compound	symmetry	case	functional	remark	result
TiSi2	Cmcm	Ru migration by the vacancy mechanism, on Ti's site, paired with a vacancy of Ti, axes a < c < b, rich limits set by the pure elements or spontaneous vacancies, ignoring other compounds	optB86b-vdW on r2SCAN geometries	the same calculation in r2SCAN missed its lab check; an upper bound; diffusion in real samples may be far faster	activation energy of diffusion with equilibrium vacancies (Ti-rich) 6.85 eV; activation energy of diffusion with equilibrium vacancies (Si-rich) 5.16 eV
RuTi	Pm-3m	vacancy-mediated migration of Sn, on Ti's site, paired with a vacancy of Ti, rich limits set by the pure elements or spontaneous vacancies, ignoring other compounds	r²SCAN	this method missed its lab check; an upper bound; diffusion in real samples may be far faster	activation energy of diffusion with equilibrium vacancies (Ru-rich) 4.73 eV; activation energy of diffusion with equilibrium vacancies (Ti-rich) 6.43 eV
tantalum nitride	P-62m	vacancy-mediated migration of Zn, on Ta's site, paired with a vacancy of Ta, rich limits set by the pure elements or spontaneous vacancies, ignoring other compounds	PBEsol on r2SCAN geometries	the same calculation in r2SCAN missed its lab check; may not be converged with the cell's size; diffusion in real samples may be far faster	activation energy of diffusion with equilibrium vacancies (Ta-rich) 7.28 eV; activation energy of diffusion with equilibrium vacancies (N-rich) 4.59 eV
Ru2Al3	I4/mmm	vacancy-mediated migration of Ge, on Al's site, paired with a vacancy of Al, rich limits set by the pure elements or spontaneous vacancies, ignoring other compounds	r²SCAN	this method missed its lab check; an upper bound; diffusion in real samples may be far faster	activation energy of diffusion with equilibrium vacancies (Ru-rich) 2.85 eV; activation energy of diffusion with equilibrium vacancies (Al-rich) 4.12 eV
ruthenium monosilicide	Pm-3m	vacancy-mediated migration of Pd, on Si's site, paired with a vacancy of Si, rich limits set by the pure elements or spontaneous vacancies, ignoring other compounds	r²SCAN	this method missed its lab check; may not be converged with the cell's size; diffusion in real samples may be far faster	activation energy of diffusion with equilibrium vacancies (Ru-rich) 3.34 eV; activation energy of diffusion with equilibrium vacancies (Si-rich) 3.61 eV
molybdenum phosphide	P-6m2	vacancy-mediated migration of Os, on Mo's site, paired with a vacancy of Mo, rich limits set by the pure elements or spontaneous vacancies, ignoring other compounds	optB86b-vdW on r2SCAN geometries	the same calculation in r2SCAN missed its lab check; a structure wasn't relaxed in its final electronic state; diffusion in real samples may be far faster	activation energy of diffusion with equilibrium vacancies (Mo-rich) 5.99 eV; activation energy of diffusion with equilibrium vacancies (P-rich) 4.62 eV
zirconium carbide	Fm-3m	vacancy-mediated migration of Ag, on Zr's site, paired with a vacancy of Zr, rich limits set by the pure elements or spontaneous vacancies, ignoring other compounds	r²SCAN	this method missed its lab check; a lower resting form isn't counted; an upper bound; a lower path may be missing; diffusion in real samples may be far faster	activation energy of diffusion with equilibrium vacancies (Zr-rich) 8.46 eV; activation energy of diffusion with equilibrium vacancies (C-rich) 7.32 eV
zirconium disilicide	Cmcm	vacancy-mediated migration of Na, on Si's site, paired with a vacancy of Si, axes c < a < b, rich limits set by the pure elements or spontaneous vacancies, ignoring other compounds	r²SCAN	this method missed its lab check; diffusion in real samples may be far faster	activation energy of diffusion with equilibrium vacancies (Zr-rich) 1.29 eV; activation energy of diffusion with equilibrium vacancies (Si-rich) 2.08 eV